Formula & Space group & System & Method & Remark & Result \\
\hline
Cs2PtC2H & Imm2 & - & DFT-r2SCAN & - & formation energy -0.07 eV per atom \\
Na3VO4 (trisodium vanadate) & Pmn21, orthorhombic & Va_O[0] & DFT-r2SCAN & - & change of the net moment by a vacancy 0.00 μB \\
Br16Cl8Mo7Se & Cm, monoclinic & - & r²SCAN+U+rVV10 & - & bulk modulus 13 GPa \\
NbTe2 & R3m & - & r²SCAN+rVV10 & the magnetic order is undecided & net magnetic moment 0.29 μB per atom \\